r²SCAN run on Pb5CdSn2S8 (space group Cm) finished: ΔH_f = -0.6 eV/atom
HSE06 run on Mg2Ge5ZnO8 (space group #99), at 0.5 GPa finished: computed E_g (direct) = 1.933 eV, median energy of optical transitions = 6.827 eV
GGA-PBEsol run on Ta-Mo-Co-Al compound TaMoCo4Al2 (space group #123) finished: near-Fermi-level density of states (DOS, window half-width ≈ 0.2 eV) = 0.772 states/eV per atom, spin polarization P close to the Fermi level = -20.08 %, largest on-site spin moment = 1.005 μB
MS-B86bl run on Mn-Fe-Pd-Ni compound Mn3Fe3PdNi (space group #63), at 4.5 GPa finished: near-Fermi-level density of states (DOS, window half-width ≈ 0.4 eV) = 0.743 states/eV per atom, spin polarization P close to the Fermi level = 32.31 %, largest on-site spin moment = 3.274 μB